Computed values

KBH4 (P42/nmc), (100) surface, ending in H over KBH2, from the bulk band edges; r2SCAN; CBM depth below vacuum: 0.59 eV
Sr2ScGaO5 (Ima2), N on O's site, site 4b at 0.25 0.66 0.34; r²SCAN with HSE06 band edges; acceptor ionization energy (0/-): 1.62 eV; (0/-) defect level below the bottom of the conduction band: 2.89 eV